First-principles data

Formula & Space group & System & Functional & Remark & Result \\
\hline
monoclinic (P21/c) Hf0.25Zr0.75O2 with Sr on 6.25% of the cation sites and compensating vacancies on 3.12% of the O sites & - & stress-free, one quasi-random Zr23Hf7Sr2O62 cell & PBEsol & not checked against measurements & E − E_Pca2_1 -30.8 meV per formula unit \\
P21/c HfO$_2$ with 6.25% of the cations replaced by Ba and 12.5% by Ta & - & cell and ions relaxed to zero stress, single Hf$_{26}$Ta$_4$Ba$_2$O$_{64}$ SQS cell & r2SCAN & - & mean strain-clamped static permittivity, electronic plus ionic 21.0; lowest principal static dielectric constant at constant strain 16.3; middle principal static relative permittivity at fixed strain 21.8; largest eigenvalue of the static dielectric tensor at fixed strain 25.0 \\
O vacancy near the interface of a ZrO$_2$ and SiO$_2$ bilayer on Si(001), ZrO$_2$ outermost & - & a-SiO$_2$, 0.4 Å from interface 3, the 2nd SiO$_2$/ZrO$_2$ interface, 1 Si + 2 Zr nearest neighbours & TASK & one site in one model; one charge is only metastable; the same calculation in HSE06 missed its lab check & ε(+2/0) − E$_{VBM}$, Si -0.33 eV \\
c-BN & - & N$_\text{B}$ defect, total spin moment of 0 μB in the 0 charge state and 1 μB in the -1 charge state & r2SCAN & a lower electronic state was found; from an extrapolated curve; such values missed their lab check & reorganisation energy λ for q = -1, starting at the q = 0 equilibrium geometry 2.15 eV; HR factor, q = -1, starting at the q = 0 geometry 27 \\
Ta at the coincidence interface of Mo(110) with two sheets of graphene & - & substituting on the most compressed Mo site, one solute atom per 1.12 nm², matched at 16:22 surface cells, rotated by 6.2°, graphene strained by -0.1% and -2.6% & r²SCAN+rVV10 & not checked against measurements; an idealized interface, with no sites tried inside the graphene & solute segregation energy, referenced to a substitutional site in bulk Mo (negative values favour segregation) 0.03 eV \\
trigonal W$_2$C & P-31m & Sc diffusing by the vacancy mechanism, W-site substitutional–vacancy pair, vacancy also on the W site & PBEsol on r²SCAN geometries & the same calculation in r2SCAN missed its lab check & extrinsic diffusion activation energy (fixed vacancy concentration) 3.21 eV \\
Ru(0001) (clean) & - & gain peak (mostly the antisymmetric stretch of H bonded to B and Ru) in the infrared difference spectrum (after less before, reacting groups only, field normal to the surface, 20 cm-1 line width) of the step BH3 → BH2* + H*, simulation cell of 1.0 nm² & r²SCAN+rVV10 & not checked against measurements; the product may have lower forms & infrared intensity per cell of a single line as high as the gain peak 1.7 km/mol \\
hexagonal Pd$_2$Si & P-62m & Au$_\text{Pd}$ defect, most stable of the symmetry-inequivalent sites & r2SCAN & - & QTAIM atomic charge q(Au) -0.34 e; local magnetic moment on Au 0 μ_B; Ω$_{rel}$ 3.0 Å^3; d$_{min}$(Au-Si) 2.63 angstrom; d$_{min}$(Au-Pd) 2.79 angstrom \\
reaction MoO2(acac)2(g) + 5/6 NH3(g) → Mo(s) + 7/4 Hacac(g) + 5/4 CO(g) + 5/12 N2(g) + 5/4 H2O(g) & - & Hacac: acetylacetone (enol), acac: acetylacetonate & ωB97M(2) with measured sublimation enthalpies & the same calculation in ωB97M-V missed its lab check & ΔH(298 K) of reaction 1.91 eV \\
hydrogen-terminated GaN(000-1) surface & - & neutral Ge atom on Ga's site, 75% H coverage of the top-layer atoms, lateral cell area 1.05 nm² & RPBE//r²SCAN+rVV10 & r2SCAN+rVV10 missed its lab check; its electronic state is in doubt; the polar slab has an unscreened field & segregation energy from the 6th to the 2nd atomic layer, negative if favorable -0.03 eV \\
rutile GeO$_2$ with 3.7 substitutions per nm² (2 Br for one O) on its originally clean (110) facet & - & cell area 1.07 nm² & r²SCAN+rVV10 & a rebuilt layer, which a real surface needn't reach; from a provisional projection; sensitive to the slab's thickness; this coverage is unstable against its neighbours, or a lower structure was missed & bond-averaged Br-Ge ICOHP for added Br atoms with Ge coordination number 1 -5.96 eV; mean ICOBI per Br–Ge bond, added Br with 1 Ge neighbours 0.86 \\
bare monoclinic ZrO2(-111) & - & As atom (bonded to 3 H, and to Zr of the surface) of intact adsorbed AsH3, coverage 0.75 per nm² & r²SCAN on r²SCAN+rVV10 geometries & - & ground-state Bader charge of As 0.70 e; final-state Bader charge of As, including the core-hole charge 0.56 e; number of electrons gained by the adsorbate on core-hole formation from Bader analysis, which overestimates the charge transfer 0.16 \\
α-cristobalite SiO$_2$(101) surface with 4.9 single silanol groups/nm² & - & reaction O-GeCl3* + H2O → O-GeCl2(OH)* + HCl (co-reactant's ligand exchange; following O-H* + GeCl4 → O-GeCl3* + HCl; the grafted Ge is bonded to one O of the surface), simulation cell of area 1.63 nm² & transition-state theory on HSE06-D3(BJ)//r²SCAN+rVV10 with a ωB97M-V cluster correction & r2SCAN+rVV10 missed its lab check on barriers & log10 of the reaction rate per free site (s⁻¹) from the gas phase at 1 Torr and 100 °C -2.8; log10 of the reaction rate per free site (s⁻¹) from the gas phase at 1 Torr and 200 °C -2.2; log10 of the reaction rate per free site (s⁻¹) from the gas phase at 1 Torr and 300 °C -1.8; log10 of the reaction rate per free site (s⁻¹) from the gas phase at 1 Torr and 400 °C -1.5; log10 of the rate constant (s⁻¹) for reaction from the adsorbed state at 100 °C -1.0; log10 of the rate constant (s⁻¹) for reaction from the adsorbed state at 200 °C 1.5 \\
hexagonal La$_2$O$_3$ & - & V$_\text{O}$–Si$_\text{La}$, charge +2, spin 1/2, on the O site with 6 La at a mean 2.73 Å, about Cs symmetry, nucleus: O with 4 La at 2.35 to 2.45 Å, 2.35 Å from the atom with the most spin & HSE06 & - & a$_{iso}$(¹⁷O) -6.50 MHz; axial component of the ¹⁷O hyperfine tensor, (A∥ − A$_{iso}$)/2 -0.93 MHz; ¹⁷O nuclear quadrupole coupling e²Qq/h -0.77 MHz; electric field gradient asymmetry parameter 0.27; spin density integrated over the atom's Voronoi cell 0.008 electrons; s contribution to the site's PAW-sphere spin magnetisation 0.001 electrons \\
tetragonal SrTiO3 & I4/mcm & Tc on Ti's site, charge +2, spin 1/2, about C1 symmetry, nucleus: Tc with 6 O at 1.82 to 1.98 Å, part of the defect and with the most spin & HSE06 & transition-metal guests' couplings missed their lab check; some of the distortion may be the host's own; the orbital term is left out, and may be large & technetium-99 anisotropic hyperfine coupling b (A∥ = a + 2b) -133 MHz \\
interstitial Si near the interface of Si4O5N2 on Si(001) & - & depth 0.3 Å in amorphous Si$_4$O$_5$N$_2$ measured from interface 1, bonds to 1 N and 3 Si in the +2 charge state and to 1 O and 2 Si in the -2 state & HSE06 & one site in one model; one charge is only metastable; includes a wider rearrangement of the stack; the defect moves or rebonds away from this site; a charge may be bound only by the small cell; this method missed its lab check; includes rebonding & charge transition level above the Si VBM for -2 → -1, at the fixed geometry of the initial charge state 1.04 eV; energy gained by relaxing the defect in charge state -1 from the geometry of charge state -2 0.59 eV; mass-weighted atomic displacement on charge capture or emission, ΔQ (-1/-2) 16.0 amu^½ Å \\
fluorinated anatase TiO$_2$(101) at 10.3 F/nm² & - & reaction TiH2* + 2 F* → Ti vacancy + TiH2F2(g) at a top Ti atom (originally bonded to 4 O and 2 F), cell area 1.16 nm² & rev-vdW-DF2//r²SCAN+rVV10 & not checked against measurements; a state may be metastable & E$_{des}$ of the etch product 3.71 eV \\
orthorhombic MgZnO$_2$ & Pmc2$_1$ & Bi$_\text{Mg}$ defect, ordered alloy, under the most favorable growth conditions for the defect, Δμ_Bi = 0 eV and Δμ_Mg = -3.81 eV relative to the elemental phases & r²SCAN with HSE06 band edges + a hydrogenic model with r²SCAN's band mass & the host itself is unstable; the chemical potentials are unsure; not checked against measurements & formation energy E$_f$ of the defect with charge 0 for a Fermi level at the top of the valence band 2.16 eV \\
unmodified silver (111) & - & ordered monolayer of the thiol C12H23F3S (R-SH → RS* + ½ H2, R = 12,12,12-trifluorododecyl), molecules packed at 3.47 per nm², 1 to a cell & r²SCAN+rVV10 on rev-vdW-DF2 geometries & not checked against measurements; without the metal adatoms that real thiolates bind & reaction energy per molecule relative to the uncoated surface and gas-phase molecules (negative = favorable) -1.89 eV \\
reaction Ir(acac)(CO)$_2$* → Ir(CH$_3$C(O)CC(CH$_3$)O)(CO)$_2$* + H* on Ir(211) precovered with 2.2 Si per nm² & - & 1.82 nm² cell, acac: acetylacetonate & harmonic transition-state theory on optB88-vdW//rev-vdW-DF2 & the same calculation in rev-vdW-DF2 missed its lab check on clean surfaces' barriers; may be too fast, as any rise to the separated fragments isn't counted & log10(k$_f$/s⁻¹) at 200 °C 8.3; log10(k$_f$/s⁻¹) at 300 °C 9.5; log10(k$_f$/s⁻¹) at 400 °C 10.3; log10 of the reactive sticking probability at 300 °C 0.0 \\
amorphous In-Ga-Zn-O (In:Ga:Zn = 1:4:1) & - & O atom (neighbours Ga at 1.83 Å (which has 4 O), Ga at 1.90 Å (4 O), Zn at 2.00 Å (4 O); 2.4 Å from the defect) at an O vacancy (charge +2; the missing O was bonded to 2 Ga and 1 Zn; nearest metals Ga at 2.3 Å, Zn at 2.4 Å, Ga at 2.6 Å, Ga at 3.5 Å and Ga at 3.6 Å) & HSE06 ΔSCF on r²SCAN geometries & not checked against measurements; a learned potential made the glass; without the cell's charged background, about 0.2 eV higher per unit of positive charge & core-electron binding energy shift ΔCEBE of O 1s from the O mean in the defect-free film 0.67 eV \\
2-atom tin nucleus on the clean TiC(100) surface & - & lowest total energy among the structures sampled, no cluster-surface reaction & PBEsol & the same calculation in r2SCAN+rVV10 missed its lab check & E$_b$ = [n E$_{adatom}$/slab − E$_{cluster}$/slab − (n − 1) E$_{slab}$]/n 0.63 eV; dissociation energy for loss of one atom as an isolated adatom 1.26 eV \\
Co(Me-amd)2 adsorbed on Si-terminated CoSi2(111) precovered with 2.0 Me-amd per nm² & - & 1.49 nm² cell, Me-amd: N,N'-dimethylacetamidinate & rev-vdW-DF2 & the layer rearranges into a higher form than its reference, and a lower one may exist & net atoms-in-molecules (AIM) charge of the adsorbate -1.26 e; ΔWF on adsorption -0.51 eV; highest harmonic wavenumber of the adsorbate 3074 cm^-1 \\
amorphous In-Ga-Zn oxide (In:Ga:Zn = 3:2:1) & - & O atom (neighbours Ga at 1.87 Å (which has 4 O), Zn at 1.95 Å (4 O), In at 2.07 Å (4 O); 3.2 Å from the defect) at an O vacancy (charge +2; the missing O was bonded to 1 In and 2 Ga; nearest metals In at 1.9 Å, Ga at 2.2 Å, Ga at 2.7 Å, Ga at 3.4 Å and Ga at 3.5 Å) & r²SCAN ΔSCF & not checked against measurements; a learned potential made the glass; includes a lasting rearrangement of the glass; without the cell's charged background, about 0.2 eV higher per unit of positive charge & core-electron binding energy shift ΔCEBE of O 1s from the O mean in the defect-free film 0.54 eV \\
hydroxylated wurtzite ZnO(0001) surface with 5.6 OH per nm² in bridge sites & - & surface O atom (bonded to H and 2 Zn; accepting an H bond from O; 0.2 Å above the adsorbate-free surface's top heavy atom) beside the adsorbed product of the step O-ZnEt* + H2O2 → O-Zn(OEt)* + H2O (earlier: ZnEt2 binds at O-H and loses Et as C2H6), coverage 0.92 × 10¹⁴ cm⁻² & r²SCAN ΔSCF on r²SCAN+rVV10 geometries & its lab check passed, but had no case like this; the slab has an unscreened polarization field; the slab's own field lowers the top's lines by roughly 0.2 eV against the substrate's; the product may have lower forms & E$_B$(O 1s) (adsorbate-free surface E$_{vac}$ = 0, calibrated to one experimental line) 534.52 eV; ΔE$_B$(O 1s) relative to the substrate line 1.24 eV; O 1s XPS shift due to initial-state effects, measured from the substrate's own peak 0.18 eV \\
Cl on the Cu site at the CSL interface between Al-terminated θ-CuAl$_2$(001) and N-terminated TaN(0001) in the WC structure & - & most favorable segregation site, 1 solute per 1.08 nm², supercell with 3:15 surface cells, rotation angle 15°, in-plane strains in TaN of 0.1% and -3.7% & r2SCAN & an idealized interface, with no sites tried inside the TaN & solute-to-nearest-Cu distance for the Cl solute 2.44 angstrom; solute-to-nearest-Al distance for the Cl solute 2.59 angstrom; solute-to-nearest-N distance for the Cl solute 3.00 angstrom; Voronoi polyhedral volume of the Cl solute atom 18.7 Å^3 \\
GaAs & - & Ag$_\text{Ga}$ defect, charge -1, spin 1/2, about C1 symmetry, nucleus: Ga with 4 As at 2.43 to 2.47 Å, 2.43 Å from the atom with the most spin & DD-PBE0 on HSE06 geometries & sensitive to the k-mesh & spin density integrated over the atom's Voronoi cell 0.010 electrons \\
C$_2$H$_2$/CoAl(110) adsorption system (Al/Co-terminated, 7.7 Al(CH$_3$)/nm² preadsorbed) & - & A = 0.91 nm² & rev-vdW-DF2 & - & minimum bond length from adsorbed-species carbon to surface aluminum 2.03 angstrom; minimum bond length from adsorbed-species carbon to surface cobalt 2.02 angstrom; longest C–H bond in the adsorbed species 1.11 angstrom; d(C–C) in the adsorbate 1.40 angstrom \\
reaction TiBr* + H* → Ti* + HBr* on Si/Ti-terminated C54-TiSi2(131) (axes a < b < c) & - & - & r²SCAN+rVV10//rev-vdW-DF2 & the same calculation in rev-vdW-DF2 missed its lab check; no saddle, and the path may rise further; the top lies below the separated reactants or products & ΔE$_{max}$ of the proposed path vs. separately adsorbed reactants 2.08 eV \\
the reaction AlClF2* → AlClF* + F* on Al-terminated Ni2Al3(10-11) & - & - & r²SCAN+rVV10//rev-vdW-DF2 & the same calculation in rev-vdW-DF2 missed its lab check & forward barrier E$_a$,fwd, referenced to the adsorbed reactant 0.64 eV; TS energy vs. gas-phase reactant -2.17 eV \\
amorphous In-Ga-Zn-O (In:Ga:Zn = 2:1:2) & - & O atom (of a hydroxyl; neighbours Zn at 1.95 Å (which has 4 O), Zn at 1.99 Å (4 O), Zn at 2.10 Å (4 O); H at 1.023 and 2.28 Å; 1.02 Å from the defect) at two interstitial H from a split H2 (charge 0; as one H on metal and a hydroxyl; the metals nearest to either H are In at 1.9 Å, Zn at 2.4 Å, Zn at 2.4 Å, Zn at 2.5 Å and Zn at 2.5 Å) & r2SCAN & such values missed their lab check; a learned potential made the glass & ¹⁷O NMR quadrupolar coupling parameter C_Q -2.67 MHz; quadrupolar asymmetry parameter η$_Q$ 0.69 \\
amorphous In-Ga oxide (In:Ga = 1:5) & - & metal with a share of the trapped electrons at interstitial H (charge -1; with two electrons trapped on metals) & r2SCAN & such values missed their lab check, which had only other elements; a learned potential made the glass; some sites may ionize in a larger cell; most sites include a lasting rearrangement of the glass; most sites are probably less stable than at charge +1 & mean abs(C_Q) of ¹¹⁵In bonded to 5 O (4 sites) 271 MHz \\